Simulation summary

Task: estimate the GGA-PBEsol result for Ti2PtLiIn2 (P-6m2) (using the Ti2PtPdIn2 cell parameters).
Answer: bulk resistivity × MFP, c direction 5.642 10⁻¹⁶ Ω m²

Task: estimate the HISS result for TaAs (I41md) (uniaxial [001] strain of +0.5%).
Answer: theoretical E_gap 0.00 eV

Task: estimate the HSE06+D3 result for ZrSnBr8 (P2).
Answer: average volume per atom 34.8 Å³ per atom

Q: What does optB88-vdW give for CaHfN2 (P4/nmm)?
A: The enthalpy of formation is -1.76 eV/atom.

Task: estimate the PET-OMat-S (machine-learned potential) result for GaGe2Sb (I-42d).
Answer: G_VRH 27.87 GPa, aggregate Young's modulus Y (VRH) 69.38 GPa, stiffness matrix element C11 70.60 GPa, stiffness matrix element C12 32.25 GPa, stiffness matrix element C13 32.48 GPa and stiffness matrix element C33 71.87 GPa

Task: estimate the GGA-PBEsol result for MgIn2SnAs4 (I-42m) (+0.5% biaxial strain in the (001) plane) (remark: without LO-TO splitting).
Answer: highest Γ-point phonon frequency 283 cm^-1

Task: estimate the HSE result for Rb2RuClBr5 (I4mm) (remark: doubtful).
Answer: theoretical E_gap 1.56 eV

Q: What does GGA-PBEsol give for NaTbO2 (I41/amd) (+0.5% biaxial strain in the (001) plane) (remark: without LO-TO splitting)?
A: The highest Γ-point phonon frequency is 394 cm^-1.

Q: What does evGW0@r2SCAN give for zinc-blende BeSe ((111) in-plane biaxial strain of +1.2%)?
A: The theoretical minimum direct energy gap is 5.865 eV.
In the lab, unstrained BeSe (zincblende, F-43m) shows a smallest direct gap of 5.5 eV (direct gap at zone centre).

Task: estimate the r²SCAN result for BaNiGa (P63/mmc).
Answer: enthalpy of formation -0.23 eV/atom

Task: estimate the GGA-PBEsol result for Na6OTe2 (Fm-3m).
Answer: bulk modulus B 20 GPa

Q: What does DFT-LDA give for B2PAs (P-4m2) (remark: without LO-TO splitting)?
A: The highest Γ-point phonon frequency is 768 cm^-1.

Task: estimate the r²SCAN result for CaLaZnIn (F-43m).
Answer: enthalpy of formation -0.48 eV/atom

Q: What does r2SCAN+D3(BJ)-ATM give for Sr2PtO4 (Cmmm)?
A: The enthalpy of formation is -2.08 eV/atom.

Task: estimate the HSE result for KBrCl2 (R-3m).
Answer: stiffness matrix element C44 5.64 GPa

Q: What does HSEsol give for NiAlGe (F-43m) (+1.6% uniaxial strain along [110])?
A: The electronic density of states near the Fermi level (within about 0.2 eV) is 0.266 states/eV per atom, the ⟨vF⟩ is 11.20 10⁵ m/s, the strain energy is 1.403 meV per atom and the uniaxial stress (tension positive) is 2.568 GPa.

Task: estimate the PET-OMAD-S (machine-learned potential) result for luzonite-type InGa3P4.
Answer: average volume per atom 21.4 Å³ per atom

Task: estimate the GGA-PBEsol result for K4Cu4SeS3 (Imm2).
Answer: average volume per atom 21.6 Å³ per atom

Q: What does rVV10 give for Bi3SbS3Te3 (Pm) (ε = -2.4% along [010], all other strain components zero)?
A: The strain energy is 4.601 meV per atom and the uniaxial stress (tension positive) is -2.023 GPa.

Task: estimate the r²SCAN result for Y2LuAlO6 (R-3) ((10-10) in-plane biaxial strain of +2%).
Answer: strain energy 8.526 meV per atom and direction-averaged in-plane stress σip (positive for tension) 5.518 GPa

Q: What does r²SCAN give for Pb3Sn2SeTe4 (I4mm) (remark: without LO-TO splitting)?
A: The highest Γ-point phonon frequency is 140 cm^-1.

Task: estimate the r²SCAN result for Na2Pb2Se3 (C2/m).
Answer: enthalpy of formation -0.89 eV/atom

Task: estimate the GGA-PBEsol result for Ba2Sc2O5 (P4/mmm).
Answer: G_VRH 47.33 GPa, aggregate Young's modulus Y (VRH) 125.1 GPa, stiffness matrix element C11 175.8 GPa, stiffness matrix element C12 142.9 GPa and stiffness matrix element C13 68.22 GPa

Q: What does HSE give for W2Sn2SSe7 (P3m1)?
A: The electronic density of states near the Fermi level (within about 0.4 eV) is 0.110 states/eV per atom.

Q: What does GGA-PBEsol give for RuRhGa2 (P4/mmm)?
A: The average volume per atom is 13.4 Å³ per atom.

Q: What does r²SCAN give for NbRh2Al (P4/mmm)?
A: The enthalpy of formation is -0.84 eV/atom.

Q: What does r2SCAN+D3(BJ) give for ZrTiTe4 (P2/m)?
A: The shortest Zr–neighbor distance in the first coordination shell is 2.872 Å and the distance from Zr to its farthest first-shell neighbor is 2.880 Å.

Q: What does DFT-LDA give for β-TiBr3?
A: The magnetic moment per atom is 0.00 Bohr magnetons per atom.

Q: What does GGA-PBEsol give for Y2IrAgC (P4/mmm) (remark: without LO-TO splitting)?
A: The highest Γ-point phonon frequency is 847 cm^-1.

Q: What does r²SCAN give for PbCd3Se3Te (Pmm2) (+3% biaxial strain parallel to (010), zero out-of-plane strain)?
A: The average distance from each atom to its closest neighbor is 2.765 Å, the shortest Se–neighbor distance in the first coordination shell is 2.695 Å and the distance from Se to its farthest first-shell neighbor is 3.038 Å.

Q: What does GGA-PBEsol give for CdMgTe2 (P4/mmm)?
A: The theoretical E_gap is 0.00 eV.

Q: What does HSEsol+SOC give for Ga2SnS (I-42d)?
A: The conduction-band effective mass is 0.07 m0.